DD-r²SCANH with spin-orbit coupling predicts that orthorhombic Ge$_{3}$N$_{4}$ (space group Imma, #74) has an excess of the least direct gap over the band gap by DD-r2SCANH of 0.00 eV.

r²SCAN+rVV10 gives triclinic HfInBiSe (space group P1, #1) a net moment of 0.0 μB/atom.

r2SCAN predicts that monoclinic NaAlH$_{4}$ (space group P2$_{1}$/c, #14) has a calculated least direct gap of 4.61 eV.

r²SCAN+rVV10 gives NbTeF2 (space group Cmcm) a net moment of 0.0 μB/atom.

r2SCAN predicts that hcp Re (space group P63/mmc) has a net moment of 0.0 μB/atom.

r2SCAN predicts that orthorhombic TaMn$_{2}$Fe$_{6}$ (space group Cmc2$_{1}$, #36) has a largest atomic moment of 4.06 μB, a magnetisation of 1.68 T, a size of the spin polarisation at Fermi level of 37 % and a lead of parallel spins over the best other order of -7 meV per magnetic atom.

the RPA on the bulk modulus (on r²SCAN's orbitals) gives HfW4C5 (space group R3m) a bulk modulus by the RPA of 360 GPa.

HSE06 gives trigonal BeTiN$_{2}$ (space group P3m1, #156) a calculated least direct gap of 3.02 eV.

r2SCAN gives tetragonal Zn$_{3}$InN$_{3}$ (space group P4$_{2}$/nmc, #137) a net moment of 0.0 μB/atom.

r²SCAN+rVV10 predicts that monoclinic V$_{4}$SiAs$_{4}$ (space group P2$_{1}$/m, #11) has a volume of 16 Å³/atom.

r2SCAN gives trigonal Zn$_{5}$N$_{3}$ (space group P-3m1, #164) an energy of formation of 0.0 eV/atom.

r2SCAN predicts that Zn2Ga2O5 (space group P-1) has a net moment of 0.0 μB/atom.

r2SCAN gives Pd6Sn2Ge (space group P-62m) (species: H2O O2, start: crystal) an energy given off on taking up H2O of 0.64 eV per molecule, a mass that the first step takes up as H2O of 0.00 %, an energy given off on taking up O2 of 4.72 eV per molecule and a mass that the first step takes up as O2 of 2.2 %.

AFQMC on cohesion (against r²SCAN) predicts that MgHgSi2P4 (space group I-4) has a correction by AFQMC to the cohesive energy of 0.09 eV per atom.

r²SCAN+rVV10 predicts that LaCr3As3 (space group P21/m) has a net moment of 0.0 μB/atom.

r2SCAN predicts that Sc2TiSi (space group P42/n) has a largest atomic moment of 1.06 μB and a lead of parallel spins over the best other order of -40 meV per magnetic atom.

r2SCAN predicts that rhombohedral Co$_{9}$Si (space group R-3m, #166) has a gain of a non-collinear order over the lowest collinear one of 0.0 meV per magnetic atom, a gain of a non-collinear order with the crystal held of 0.0 meV per magnetic atom, a gain of a non-coplanar order over the lowest flat or collinear one of 0.0 meV per magnetic atom, a gain of the lowest order found, collinear or not, over the try's own of 0.0 meV per magnetic atom, a net moment per magnetic atom with spins free to turn of 1.81 μB and a magnetisation with spins free to turn of 1.74 T.

r²SCANh gives monoclinic Fe$_{2}$VO$_{5}$ (space group C2/c, #15) a calculated least direct gap of 0.56 eV, a density of 4.16 g/cm³ and an energy above competing phases of 76 meV/atom.

r2SCAN predicts that orthorhombic Ag$_{2}$MgHfO$_{4}$ (space group Pnnm, #58) has a calculated band gap of 2.3 eV.

r2SCAN predicts that hexagonal ZrZn$_{5}$ (space group P6/mmm, #191) has a density of 7.53 g/cm³, a cohesive energy of 2.37 eV/atom and a states at Fermi level of 0.33 per eV per atom.

r²SCAN+rVV10 gives monoclinic TaNb$_{2}$Te$_{5}$ (space group C2/m, #12) a density of 8.01 g/cm³, an energy above competing phases of 34 meV/atom, a cohesive energy of 4.78 eV/atom and a states at Fermi level of 0.55 per eV per atom.

r²SCAN+rVV10 gives triclinic ScTeI$_{7}$ (space group P-1, #2) a volume of 40 Å³/atom.

r2SCAN predicts that orthorhombic Y$_{2}$In$_{3}$N$_{5}$ (space group Cmc2$_{1}$, #36) has a volume of 15 Å³/atom.

r2SCAN gives ThSi2-type YSi$_{2}$ (space group I4$_{1}$/amd, #141) a net moment of 0.0 μB/atom.

r²SCAN+U gives monoclinic ZrV$_{2}$O$_{5}$ (space group Cc, #9) a volume of 11 Å³/atom.

SCAN gives monoclinic Na$_{3}$MoN$_{3}$ (space group C2/m, #12) an energy of formation of -0.5 eV/atom.

r²SCAN+U gives the orthorhombic MnVF$_{4}$ (310) surface (space group Cmmm, #65) (remark: may be polar) a surface energy of 0.8 J/m2.

r2SCAN gives the cubic Laves phase YCo$_{2}$ (331) surface (space group Fd-3m, #227) a surface energy of 1.5 J/m2.

r²SCAN+rVV10 gives orthorhombic BiScIrO$_{6}$ (space group Pnc2, #30) a net moment of 0.0 μB/atom.

r²SCAN+U+rVV10 predicts that triclinic Cu$_{3}$H$_{2}$Si$_{4}$CO$_{14}$ (space group P-1, #2) (remark: the magnetic order is undecided) has a largest atomic moment of 0.76 μB, a magnetisation of 0.04 T and a lead of parallel spins over the best other order of -4 meV per magnetic atom.

r²SCAN+rVV10 predicts that the orthorhombic MgB$_{4}$O$_{7}$ (001) surface (space group Iba2, #45) has a surface energy of 1.0 J/m2.

r²SCAN+U predicts that monoclinic LiCuMgCrO$_{4}$ (space group P2/m, #10) has a density of 4.90 g/cm³ and an energy above competing phases of 78 meV/atom.